Calculated properties

| Crystal | Case | Method | Remark | Result |
|---|---|---|---|---|
| thermal ALD of Ir on Ir(111) from IrH(PF3)4, then N2O | doses: 10 Pa for 2 s then 100 Pa for 10 s, with 5 s purges | a mean-field microkinetic model on r²SCAN+rVV10//rev-vdW-DF2 (worse than guessing on published processes) | this model missed its lab check; self-limited growth | net Ir growth per cycle (100 °C) 2.9 atoms/nm²; net Ir growth per cycle (200 °C) 3.3 atoms/nm²; net Ir growth per cycle (300 °C) 3.0 atoms/nm²; net Ir growth per cycle (400 °C) 2.3 atoms/nm² |
| IrF₆–purge–SiH₂Cl₂–purge sequence for thermal ALD of IrSi on the Si-terminated IrSi(011) substrate (lattice constants b < a < c) | doses: 10 Pa for 2 s then 100 Pa for 10 s, with 5 s purges | a mean-field microkinetic model on RPBE//rev-vdW-DF2 (worse than guessing on published processes) | this model missed its lab check; some by-products' volatility is assumed; saturation is unsure, as dense layers rebuild the surface; no growth of IrSi; that may be false, as this functional puts deposition too far uphill | net Ir growth per cycle (100 °C) 0.00 atoms/nm²; net Si growth per cycle (100 °C) 0.00 atoms/nm²; net Ir growth per cycle (200 °C) 0.00 atoms/nm²; net Si growth per cycle (200 °C) 0.00 atoms/nm²; net Ir growth per cycle (300 °C) 0.00 atoms/nm²; net Si growth per cycle (300 °C) 0.00 atoms/nm² |